{"compound": "B32 LiGa", "method": "RPBE", "average v_F [10⁵ m/s]": 6.381}
{"compound": "Mg2AsBr", "space_group": "R3m, no. 160", "system": "at the lattice parameters of Mg2AsCl", "method": "GGA-PBE", "mean distance to the closest neighbouring atom [Å]": 2.549, "⟨d⟩ from the Br site to its 4 NNs [Å]": 2.795}